Computed values

HSE06 hybrid DFT run on BaIn4Sb2 (C2/m, No. 12), (010) slab, 5.1 Å film finished: DOS within ~0.2 eV of EF = 0.361 states/eV per atom
DFT-LDA run on NbO-type MoN finished: DOS within ~0.4 eV of EF = 0.377 states/eV per atom
HISS+SOC run on Ta3Al2 (P4/mbm, No. 127), (100) slab, 13.8 Å film finished: DOS within ~0.2 eV of EF = 0.387 states/eV per atom
DFT (PBEsol) run on YbNiSb half-Heusler, neutral V_Yb, 24-atom cell (remark: doubtful) finished: DOS within ~0.4 eV of EF = 4.342 states/eV per atom, cell spin magnetic moment = 2.162 Bohr magnetons
DFT-LDA run on Nb2Cr3Al (R-3m), In substituting for Al, 1 in 4 finished: DOS within ~0.4 eV of EF = 0.697 states/eV per atom
GAM run on SrPtGa3 (Cmcm) (remark: doubtful: it includes the strain energy of another functional's geometry) finished: formation energy from the elements = -0.5 eV atom⁻¹
ωB97X run on LaAgS2O8 (P-3m1, No. 164) finished: theoretical VBM–CBM gap = 10.5 eV
PET-MAD-S 1.6 (machine-learned potential) run on Hf2Ag5Au3 (Amm2) finished: formation energy from the elements = -0.1 eV atom⁻¹